Computed values

Calculations on the (10-10) surface of Ti6CuTe2 (P-62m, no. 189) (18.3 Å thin film) with PBEsol yield an electronic DOS in a window of about ±0.2 eV centered on the Fermi energy of 1.212 states/eV per atom.

Calculations on PdNi3GeSi (P3m1, no. 156) with HSEsol yield a computed band gap Eg of 0.00 eV.